Within DFT-PBE, O3-type NaCrS2 (-2% isotropic strain within the (0001) plane) is found to have a total magnetic moment per atom of 0.75 μB/atom.